Computed values

compound, symmetry, system, functional, average DOS within approximately ±0.4 eV of the Fermi level [states/eV per atom]
Y₃InS, "Cmcm, No. 63", "Se_{S}, substituted fraction x = 1/6", HSE06 hybrid DFT, 0.591
Ta4Cr7Mo, P2/m, far pair, HSE06 hybrid DFT, 0.626
LaIrAl₆, "P4/mmm, No. 123", "Ba_{La}, substituted fraction x = 1/4", DFT (PBEsol), 0.337
Ni₃Au₃Te₈, "R3̄m, No. 166", "In_{Au} (6-fold site), substituted fraction x = 1/6", SOGGA, 0.590